First-principles data

We ran hybrid DFT (HSE06) on YScNb2O8 (space group P2) and found that its average distance d$_{avg}$ from Sc to the 6 nearest atoms is 2.148 Å and its average distance d$_{avg}$ from Y to the 6 nearest atoms is 2.261 Å.

When In$_{3}$ScSr$_{2}$O$_{8}$ (space group Cm) is calculated with DFT (r2SCAN), the average distance d$_{avg}$ from Sc to the 6 nearest atoms is 2.163 Å and the average distance d$_{avg}$ from In to the 6 nearest atoms is 2.216 Å.

We ran DFT (r2SCAN) on In$_{4}$ScLuS$_{8}$ (space group C2/m) and found that its average distance d$_{avg}$ from Sc to the 6 nearest atoms is 2.620 Å and its average distance d$_{avg}$ from Lu to the 6 nearest atoms is 2.680 Å.

We ran r2SCAN+D3(BJ) on ScY$_{3}$S$_{6}$ (space group Cm) and found that its average distance d$_{avg}$ from Sc to the 6 nearest atoms is 2.653 Å and its average distance d$_{avg}$ from Y to the 6 nearest atoms is 2.753 Å.

When Sc$_{2}$S$_{2}$O$_{6}$ClF (space group Pm) is calculated with DFT (r2SCAN), the average distance d$_{avg}$ from Sc to the 6 nearest atoms is 2.172 Å.

We ran DFT (r2SCAN) on La3Sc2P4As (space group Immm) and found that its average distance d$_{avg}$ from Sc to the 6 nearest atoms is 2.860 Å.